Calculated properties

With r2SCAN+rVV10, we obtain for a C atom (bonded to 3 H and C; one of 6 alike) of intact adsorbed Mo(NtBu)2(NMe2)2 on F/a-SiO$_2$ at 4.1 F atoms nm⁻² (surface coverage 0.69 nm⁻²) (remark: one small patch, and a learned potential made the glass; the surface is metastable, as it has a lower form) a d(C–H) of 1.09 Å, a C–C bond length of 1.53 Å and a height along the surface normal, measured from the adsorbate-free slab's topmost heavy atom of 2.5 Å.

Calculations on a C atom (bonded to H and 2 C; one of 3 alike) of intact adsorbed pyridine on hydroxylated hexagonal La$_2$O$_3$(0001) with a surface OH concentration of 10.0 × 10¹⁴ cm⁻² (surface coverage 0.83 nm⁻²) with r2SCAN+rVV10 (remark: one of several forms of this termination; the surface is metastable, as it has a lower form) yield a d(C–H) of 1.08 Å, a C–C bond length of 1.39 Å and a height along the surface normal, measured from the adsorbate-free slab's topmost heavy atom of 3.0 Å.

With r2SCAN+rVV10, we obtain for a C atom (in CHO2; bonded to H and 2 O) of reacted HCOOH (split into CHO2 (on In) and H (on O)) on bare bixbyite In2O3(111) (coverage 0.56 per nm²) (remark: other products may be lower) a d(C–H) of 1.10 Å, a distance from C to its nearest bonded O neighbour of 1.25 Å, a longest C–O bond length of 1.26 Å and a height along the surface normal, measured from the adsorbate-free slab's topmost heavy atom of 1.4 Å.

Calculations on a C atom (bonded to H, O and 2 C; C-O 1.42 Å, C-C 1.52 Å) of intact adsorbed Ti(OiPr)4 on clean Cu(111) (surface coverage 0.67 nm⁻²) with r2SCAN+rVV10 yield a d(C–H) of 1.10 Å and a height along the surface normal, measured from the adsorbate-free slab's topmost heavy atom of 6.1 Å.

Calculations on a C atom (bonded to 3 H and C; one of 4 alike) of intact adsorbed Si(OEt)4 on a-Al$_2$O$_3$ with OH coverage of 7.2 nm⁻² (surface coverage 0.45 nm⁻²) with r2SCAN+rVV10 (remark: one small patch, and a learned potential made the glass; the surface is metastable, as it has a lower form) yield a d(C–H) of 1.09 Å, a C–C bond length of 1.51 Å and a height along the surface normal, measured from the adsorbate-free slab's topmost heavy atom of 1.8 Å.

With r2SCAN+rVV10, we obtain for a C atom (in C6H17HfN2O; bonded to 2 H, N and C; 1.1 Å below the adsorbate-free surface's top heavy atom) of the adsorbed product of the step O-Hf(NEtMe)3* + H2O → O-Hf(NEtMe)2(OH)* + HNEtMe (earlier: Hf(NEtMe)4 binds at O-H and loses NEtMe as HNEtMe) on a-HfO$_2$ with OH coverage of 6.7 nm⁻² (surface coverage 0.84 nm⁻²) (remark: one small patch, and a learned potential made the glass; the product may have lower forms) a d(C–H) of 1.10 Å, a d(C–N) of 1.46 Å and a C–C bond length of 1.53 Å.

With r2SCAN+rVV10, we obtain for a C atom (in C9H17N2Zr; bonded to H, 2 C and Zr; one of 5 alike) of reacted ZrCp(NMe2)3 (split into C9H17FN2Zr (with F from the slab, on F) and C2H6N (on Si)) on fluorine-passivated Si(100)-2×1 surface with a single F on every dimer atom (surface coverage 0.85 nm⁻²) (remark: other products may be lower) a d(C–H) of 1.08 Å, a C-C bond length (min) of 1.41 Å, a d$_{max}$(C–C) of 1.42 Å, a d(C–Zr) of 2.51 Å and a height along the surface normal, measured from the adsorbate-free slab's topmost heavy atom of 2.7 Å.

Calculations on a C atom (bonded to 3 H and O) of intact adsorbed SiMe3(OMe) on clean, distorted cubic TaN(100) surface (surface coverage 0.65 nm⁻²) with r2SCAN+rVV10 (remark: the thin slab distorts; the surface is metastable, as it has a lower form; at best metastable, as a reacted form is lower) yield a d(C–H) of 1.09 Å, a d(C–O) of 1.45 Å and a height along the surface normal, measured from the adsorbate-free slab's topmost heavy atom of 2.2 Å.

Calculations on a C atom (in C2H6In; bonded to 3 H and In; one of 2 alike) of the adsorbed product of the step O-H* + InMe3 → O-InMe2* + CH4 on OH/H-terminated Ge(100)-(2×1) (one of each per dimer, all OH on the same side of the dimer row) (surface coverage 0.78 nm⁻²) with r2SCAN+rVV10 (remark: the product may have lower forms) yield a d(C–H) of 1.09 Å, a d(C–In) of 2.14 Å and a height along the surface normal, measured from the adsorbate-free slab's topmost heavy atom of 1.7 Å.

Calculations on a C atom (bonded to H and 2 C; C-C 1.39 Å) of intact adsorbed pyridine on bare GaN(10-10) (coverage 1.01 per nm²) with r2SCAN+rVV10 yield a d(C–H) of 1.08 Å and a height along the surface normal, measured from the adsorbate-free slab's topmost heavy atom of 4.7 Å.